Calculations on the reaction O-Si(SiCl3)Cl2* + OH → O-Si(SiCl3)Cl(OH)* + Cl (ligand's substitution by a radical; following O-H* + Si2Cl6 → O-Si(SiCl3)Cl2* + HCl; the grafted Si is bonded to one O of the surface; SiCl3 = trichlorosilyl) on (101) face of α-cristobalite (SiO$_2$) bearing 4.9 single silanols (≡Si–OH) per square nanometre (computational cell spanning 1.63 nm^2) with transition-state theory on HSE06-D3(BJ)//r2SCAN+rVV10 with a ωB97M-V cluster correction (remark: not checked against measurements; a barrierless path may exist) yield a log10 of the gas-surface reaction rate per available site (s⁻¹) at a reactant partial pressure of 1 Torr and 100 °C of 2.5, a log10 of the gas-surface reaction rate per available site (s⁻¹) at a reactant partial pressure of 1 Torr and 200 °C of 2.6, a log10 of the gas-surface reaction rate per available site (s⁻¹) at a reactant partial pressure of 1 Torr and 300 °C of 2.6 and a log10 of the gas-surface reaction rate per available site (s⁻¹) at a reactant partial pressure of 1 Torr and 400 °C of 2.7.